## iron bismuth selenide (FeBi2Se4), 2D sheet, +3% biaxial strain in its plane
DFT (LDA) results
average nearest-neighbor distance: 2.738 angstrom
thickness between the outermost atoms: 9.571 angstrom
shortest Fe–neighbor distance in the first coordination shell: 2.643 angstrom
maximum distance from Fe to its first-shell neighbors: 2.643 angstrom

## ZnWO4 (space group P2/c), +1.5% uniaxial strain along [100], other dimensions held
DFT-PBEsol results
average nearest-neighbor distance: 1.885 angstrom
shortest Zn–neighbor distance in the first coordination shell: 2.049 angstrom
maximum distance from Zn to its first-shell neighbors: 2.212 angstrom

## kochkarite (PbBi4Te7), +1.5% biaxial strain in the (0001) plane, other dimensions held
PBE+D3(BJ) results
average nearest-neighbor distance: 3.137 angstrom
shortest Bi–neighbor distance in the first coordination shell: 3.084 angstrom
maximum distance from Bi to its first-shell neighbors: 3.269 angstrom

## Bi2TaSbO8 (space group No. 8), +1.5% biaxial strain in the (010) plane, other dimensions held
DFT-PBEsol results
average nearest-neighbor distance: 2.026 angstrom
shortest O–neighbor distance in the first coordination shell: 1.887 angstrom
maximum distance from O to its first-shell neighbors: 2.380 angstrom

## Li7SbO6 (space group R3), +1.2% shear strain between [1-100] and [11-20]
DFT-PBEsol results
average nearest-neighbor distance: 1.920 angstrom
shortest O–neighbor distance in the first coordination shell: 1.848 angstrom
maximum distance from O to its first-shell neighbors: 2.081 angstrom

## potassium lithium aluminum phosphide (K8LiAlP4) (space group No. 12), +1.5% biaxial strain in the (010) plane, other dimensions held
DFT-PBE results
average nearest-neighbor distance: 2.862 angstrom
shortest P–neighbor distance in the first coordination shell: 2.205 angstrom
maximum distance from P to its first-shell neighbors: 2.366 angstrom

## MgSn3O4 (space group P4mm), on the lattice of CdSn3O4
PBE+D3(BJ) results
average nearest-neighbor distance: 2.159 angstrom
mean distance between the magnesium site and the 4 closest atoms: 1.998 angstrom

## Mn-Fe-Pd-Ni compound MnFePd3Ni3 (space group No. 47), +2.4% uniaxial strain along [010], other dimensions held
DFT (r2SCAN) results
average nearest-neighbor distance: 2.566 angstrom
shortest Mn–neighbor distance in the first coordination shell: 2.656 angstrom
maximum distance from Mn to its first-shell neighbors: 2.785 angstrom

## Sn3PbSi (space group R3m), on the lattice of Sn3GeSi
DFT-PBE results
average nearest-neighbor distance: 2.655 angstrom
mean distance between the lead site and the 4 closest atoms: 2.762 angstrom

## calcium titanium molybdenum oxide (Ca2TiMoO6) (space group No. 123), on the lattice of Ca2TiMnO6
DFT-PBEsol results
average nearest-neighbor distance: 2.020 angstrom
mean distance between the molybdenum site and the 6 closest atoms: 1.899 angstrom

## Cd3Zn3C2Se2 (space group No. 35), on the lattice of Cd3Zn3C2Te2
DFT-PBE results
average nearest-neighbor distance: 2.318 angstrom
mean distance between the selenium site and the 4 closest atoms: 2.795 angstrom

## barium aluminum hafnium oxide (BaAl2HfO6) (space group No. 123), on the lattice of SrAl2HfO6
DFT (r2SCAN) results
average nearest-neighbor distance: 1.966 angstrom
mean distance between the barium site and the 12 closest atoms: 2.736 angstrom